Task: estimate the r²SCAN result for the (100) face of Ag2ZnF5 in Cc (half a layer of F termination above Ag, from the bulk band edges).
Answer: conduction band minimum below the vacuum level 7.18 eV

Task: estimate the r²SCAN result for the (11-20) face of Sr2Pt3In4 in P-62m (half a layer of In termination above 2 Sr and, on the other side, half a layer of In termination above Sr2In).
Answer: surface energy averaged over both terminations 0.95 J/m2 and isotropic part of the mean tensile surface stress 0.7 N/m

Q: What does r2SCAN+rVV10 give for the (100) surface of As2Se2S in C2/m (ending in Se over As, from the bulk band edges)?
A: The conduction band minimum below the vacuum level is 4.53 eV.

Task: estimate the r2SCAN+rVV10 with HSE06 band edges result for Al replacing Ge in germanium disulfide (GeS2) in P4_2/nmc (in the growth that favours it most) (remark: further charges may be stable).
Answer: E_f(q = 0, E_F = E_VBM) 0.69 eV and E_f(q = -1, E_F = E_VBM) 1.48 eV

Task: estimate the r2SCAN with HSE06 band edges result for O vacancy in LiNbO3-type ZnGeO3 in R3c (remark: further charges may be stable).
Answer: emission FWHM at 300 K for hole capture in charge state 0 0.67 eV

Task: estimate the r2SCAN with HSE06 band edges result for Li on Ca's site in CaPbF6 in Fm-3m (remark: further charges may be stable).
Answer: (0/-1) thermodynamic transition level above the valence band edge 2.74 eV and (0/-1) thermodynamic transition level below the conduction band edge 3.25 eV

Task: estimate the r2SCAN with HSE06 band edges result for N replacing O in Rb2Na3ReO6 in C2/m (site 8j at 0.22 0.37 0.7, in the growth that favours it most).
Answer: E_form (E_F at midgap) 2.19 eV

Task: estimate the r²SCAN result for the (001) face of HoCoGa in Pnma (Ho termination above Ga) (remark: 4f moments left out).
Answer: magnetization integrated within the sphere around each topmost Co atom 0.43 μB

Task: estimate the r²SCAN result for the (100) face of SrZrGe2O7 in C2 (GeO termination above O).
Answer: E_surf 1.35 J/m2

Task: estimate the r2SCAN with HSE06 band edges result for Mg replacing Tb in Rb2TbYO4 in P-3m1.
Answer: photoluminescence linewidth at 300 K for recombination of a conduction-band electron with the defect in charge state 0 0.66 eV

Task: estimate the HSE06 result for a vacant O site in pyrochlore yttrium pyrogermanate in Fd-3m (site 48f at 0.42 0.12 0.12).
Answer: (+2/0) thermodynamic transition level above the valence band edge 3.50 eV, (+2/0) thermodynamic transition level below the conduction band edge 1.69 eV, (0/-1) thermodynamic transition level above the valence band edge 4.98 eV, (0/-1) thermodynamic transition level below the conduction band edge 0.20 eV, (-1/-2) thermodynamic transition level above the valence band edge 5.00 eV and (-1/-2) thermodynamic transition level below the conduction band edge 0.19 eV

Task: estimate the r2SCAN with HSE06 band edges result for La replacing Sr in strontium metavanadate (SrV2O6) in C2/m (remark: The perfect crystal gains by a distortion that a defect or a carrier set off in another calculation, so it is probably unstable at 0 K, and these numbers are for the undistorted form).
Answer: zero-phonon line (ZPL) for hole capture at q = 0 2.96 eV, reorganization energy for hole capture by the q = 0 defect 0.51 eV, avg. phonon energy (h⁺ capture at q = 0) 84 meV, classical hole capture barrier from the configuration coordinate diagram (initial charge 0) 2.96 eV, photoluminescence peak energy for radiative recombination of a valence-band hole with the defect in charge state 0 2.45 eV and emission FWHM at 300 K for hole capture in charge state 0 0.51 eV

Q: What does HSE06 give for the (01-12) surface of Co2Sn3Te3 in R-3 (ending in half a plane of Sn over Te, from the bulk band edges)?
A: The conduction band minimum below the vacuum level is 3.63 eV.

Q: What does DD-RSH-CAM give for Y replacing Zn in indium gallium zinc oxide (ZnInGaO4) in R3m (remark: further charges may be stable)?
A: The (+1/0) thermodynamic transition level above the valence band edge is 4.44 eV and the (+1/0) thermodynamic transition level below the conduction band edge is 0.03 eV.

Q: What does r2SCAN+rVV10 give for CdTeAt in C2/m?
A: The formation energy per atom is -0.40 eV/atom.

Task: estimate the r2SCAN+rVV10 result for the (40-1) face of Au3Sn2Sb2 in C2/m (Sn termination above Au).
Answer: outward displacement of the outermost Sn atoms relative to the slab centre -0.05 Å

Q: What does r²SCAN give for the (100) surface of Sm9Ga4 in I4/m (ending in half a plane of Sm over Sm and SmGa)?
A: The work function is 3.26 eV.

Q: What does r2SCAN with HSE06 band edges give for Eu on Li's site in Li4GeO4 in Cmcm (site 8g at 0.15 0.27 0.25)?
A: The ZPL (e⁻ capture at q = +2) is 3.85 eV, the E_rel (e⁻ capture at q = +2) is 0.95 eV, the average vibrational quantum for electron capture by a centre of charge +2 is 72 meV, the lower limit on the Huang–Rhys factor for electron capture by a center of charge +2 is 13.1, the classical nonradiative multiphonon (NMP) barrier for electron capture in charge state +2 is 2.21 eV and the PL peak position for radiative electron capture by the +2 charge state is 2.90 eV.

Task: estimate the PBE0 result for interstitial H next to interstitial N in monoclinic HfO2 in P21/c (remark: H_i–N_i can rearrange into a lower defect).
Answer: (+4/+3) thermodynamic transition level above the valence band edge 1.10 eV, (+3/+2) thermodynamic transition level above the valence band edge 2.18 eV and (+2/0) thermodynamic transition level above the valence band edge 2.46 eV

Q: What does r2SCAN with HSE06 band edges give for an O interstitial in SrCu2O2 in I4_1/amd (remark: further charges may be stable)?
A: The (-1/-2) thermodynamic transition level above the valence band edge is 2.61 eV and the (-1/-2) thermodynamic transition level below the conduction band edge is 0.58 eV.

Task: estimate the r2SCAN+rVV10 with HSE06 band edges result for F replacing O in tetragonal tin monoxide (in the growth that favours it most) (remark: further charges may be stable).
Answer: E_form (E_F at midgap) 0.42 eV

Task: estimate the r²SCAN result for the (100) face of Y4C3 in I-43d (half a layer of C termination above 2 Y, from the bulk band edges).
Answer: conduction band minimum below the vacuum level 2.40 eV

Task: estimate the HSE06 result for a Cd-on-Na antisite in Na14Cd2O9 in P-3 (site 6g at 0.04 0.36 0.09).
Answer: (+1/0) thermodynamic transition level above the valence band edge 2.79 eV and (+1/0) thermodynamic transition level below the conduction band edge 0.09 eV

Task: estimate the r2SCAN with HSE06 band edges result for Er replacing Zr in cubic zirconium tungstate in P2_13.
Answer: photoluminescence linewidth at 300 K for recombination of a conduction-band electron with the defect in charge state 0 0.79 eV